Computed values

## Al5Sb3As2 (space group #8)
DFT (PBEsol) results
reciprocal of the direction-averaged inverse hole effective mass: 0.199 m0

## LaCu2BiO2Se2 (space group #99)
AM05 results
remark: doubtful: the gap is so narrow that the bands may be inverted
reciprocal of the direction-averaged inverse hole effective mass: 0.974 m0